First-principles data

At the DFT-r2SCAN level, an In atom (bonded to 5 O; 2.74 Å from the defect) at an O vacancy holding two H (charge +2; as one H on metal and a hydroxyl; the missing O was bonded to 2 In and 1 Zn; nearest metals In at 2.1 Å, In at 2.1 Å, Zn at 2.6 Å, Zn at 3.6 Å and Zn at 3.6 Å) in low-density amorphous InGaZnO4 (5.53 g/cm³) (remark: not checked against measurements; a learned potential made the glass; without the cell's charged background, about 0.2 eV higher per unit of positive charge; with the core hole its sign may differ) shows an In 1s binding energy shift in the initial-state approximation, relative to the In mean in the pristine film of 0.37 eV and an initial-state ΔBE(In 1s) vs. the same atom without the defect of 0.43 eV.